First-principles data

r²SCAN+rVV10 predicts that adsorbed BF3 on Si(111):CH3 with every surface Si site bearing one CH3 (adsorbed without dissociation, 0.87/nm²) (remark: at best metastable, as a reacted form is lower in r2SCAN+rVV10) has a minimum non-bonding separation of adsorbate B from surface C of 2.90 Å and a largest B-F bond length change upon adsorption of 0.003 Å. r²SCAN+rVV10 gives an N atom (bonded to 2 C and Hf, and to Hf of the surface; one of 2 alike) of intact adsorbed Hf(NEtMe)4 on (-111)-oriented monoclinic HfO2 after surface hydroxylation (2.3 × 10¹⁴ terminal and 2.3 × 10¹⁴ bridging OH groups/cm²) (areal coverage of 0.76 per square nanometer) a minimum N–C bond length of 1.48 Å, a largest bonded N–C distance of 1.49 Å, a N-Hf bond distance of 2.37 Å, a bond length between adsorbate N and surface Hf of 2.38 Å and a height along the surface normal, measured from the adsorbate-free slab's topmost heavy atom of 0.9 Å. PBEsol gives the fcc Cu(111) / Al3-terminated C15 Al2Ca(111) junction (stack order bottom → top, 19:4 coincidence-lattice match, strained by at most 1.2%, twist angle 23° between consecutive crystals' close-packed rows) (remark: the same calculation in r2SCAN missed its lab check; an idealized interface; a layer is distorted or partly rebuilt) a Wad of the Cu/Al2Ca interface with Cu below of 2.66 J/m2. ωB97M-V/SMD//B3LYP-D4 predicts that the wet-etch step in which HF in water breaks the Si-Br bond of SiH3-Br (extra explicit waters: 3, etchant: 1 M, mechanism: associative) (remark: this method missed its lab check; no saddle was found, so a constrained structure stands in for it) has a free energy of the second transition state (Si–Br bond breaking) relative to the isolated reactants at 25 °C of 14.0 kJ/mol. r2SCAN predicts that a stack of monoclinic HfO2(001) between TiN(111) electrodes (IF1) (remark: one small model of the interface; the same calculation in HSE06 failed its lab check) has a metal–dielectric conduction band offset (CBO) relative to EF of 0.50 eV. optB88-vdW//rev-vdW-DF2 predicts that NH on Ir(111) in the presence of 7.8 nm⁻² of preadsorbed NH (A = 1.03 nm²) (remark: the same calculation in rev-vdW-DF2 missed its lab check on clean surfaces) has a formation energy w.r.t. NH3(g) + H2(g) of 1.12 eV and an E_ads − E_ads(clean surface), positive if weaker of 1.31 eV. transition-state theory on r²SCAN+rVV10 predicts that the reaction GeCl4(g) → GeCl3* + Cl* (dissociative adsorption; GeCl3 goes to the Si atom and Cl to the Ge atom) at neighbouring atoms of two dimers in one row (bare Si and bare Ge) on otherwise H-terminated Si(001)-(2×1) (surface supercell of 2.36 nm²) (remark: this method missed its lab check on barriers; a lower path may exist) has a log10(rate/s⁻¹) per free site from the gas at 1 Torr, 400 °C of 2.6, a log10(rate/s⁻¹) per free site from the gas at 1 Torr, 600 °C of 2.5, a log10(rate/s⁻¹) per free site from the gas at 1 Torr, 800 °C of 2.5, a log10(rate/s⁻¹) per free site from the gas at 1 Torr, 1000 °C of 2.5, a log k (base 10, s⁻¹) referenced to the adsorbed state, T = 400 °C of 11.0 and a log k (base 10, s⁻¹) referenced to the adsorbed state, T = 600 °C of 11.4. r²SCAN-D4//ωB97X-D3(BJ) predicts that the reactant adduct of the vapor-phase abstraction step AlH(CH3)2 + NH2 → Al(CH3)2 + NH3 (multiplicity = 2) (remark: not checked against measurements) has a H_rel (298 K, separated reactants as zero) of -148.1 kJ/mol. optB88-vdW//rev-vdW-DF2 gives the reaction AlH3Cl* + RhCl2* → AlH2Cl* + RhHCl2* on the Al/Rh-terminated RhAl(110) surface (remark: the same calculation in rev-vdW-DF2 missed its lab check; only an estimate, as no saddle converged; further bonds break past the saddle) a reaction barrier referenced to the separately adsorbed reactants of 0.70 eV. r²SCAN+rVV10 gives a Si dangling bond (backed by three N) near the interface of Si3N4 on the polar faces of GaN (1.0 Å into the amorphous Si3N4 from interface 2, the N face, (000-1), of GaN against Si3N4, total charge 0, reaction: Si• + H2S → Si-SH + H) (remark: one path at one site in one model; the bonds that change differ from those named; the end was held apart, and is no minimum; the path dips below its end; not checked against measurements) a formation energy of the final state from the neutral dangling bond and gas-phase H2S of 0.94 eV. B3LYP-D4/C-PCM gives the third intermediate in the aqueous cleavage of the Hf-N bond of Hf(NH2)3-NHHf(NH2)3 (a cluster model of a nitrogen-rich nitride of Hf) by H3PO4 (3 further explicit waters, etchant at 1 mol/L, a path on which the metal first binds the new group; at this point: with the bond whole and a new group other than water on the metal) a Hf–N_LG distance (LG: leaving group) of 2.273 Å. r²SCAN on HSE06 geometries gives the F–Al complex (F_i–Al_Ga) in InGaZnO4 in P2/m (Ga and Zn ordered in rows, charge +2, spin 3/2, about C1 symmetry, nucleus: O with 1 Ga at 1.84 Å and 1 Al at 1.96 Å, 3.74 Å from the atom with the most spin) (remark: in a test radical the isotropic part was over 25% off the all-electron value) an isotropic part of the ¹⁷O hyperfine tensor of -26.2 MHz and an anisotropic ¹⁷O hyperfine coupling constant b (A∥ = a + 2b) of -29.6 MHz. HISS predicts that F on O's site in amorphous Ga2O3 (at an O site originally bonded to Ga at 1.81 Å, Ga at 1.89 Å, Ga at 1.90 Å) (remark: a learned potential made the glass; not checked against measurements; one site in one model; the ion has left its site, so it's more like an interstitial near a neutral vacancy) has a (−/+) transition level below the conduction band of 0.55 eV. rev-vdW-DF2 gives SiF4 precursor or reactant on an unpassivated cubic TaN (100) surface, distorted (adsorbed without dissociation, 0.65/nm²) (remark: partly dissociated, with a bond stretched by over 18%; the thin slab distorts; the surface is metastable, as it has a lower form) a shortest adsorbate–surface F–Ta distance of 2.11 Å. r²SCAN+rVV10 gives the P21/c monoclinic phase of ZrO2 with Al dopants at 6.25% of cation sites and charge-neutralizing O vacancies at 1.56% of sites (coherent with the (001) plane of the polar phase at -1% biaxial strain, in its own most stable orientation, one SQS supercell (Zr30Al2O63)) a volume per cation of 34.21 Å³ and an average biaxial film stress σf (compressive negative) of -4.1 GPa. harmonic transition-state theory on RPBE//rev-vdW-DF2 predicts that SiClN(CH3)2* → N(CH3)2* + SiCl* on Si-terminated C54-TiSi2(111) has a log₁₀ of the forward rate constant kf (s⁻¹) at 200 °C of 6.5, a log₁₀ of the forward rate constant kf (s⁻¹) at 300 °C of 7.6 and a log₁₀ of the forward rate constant kf (s⁻¹) at 400 °C of 8.3.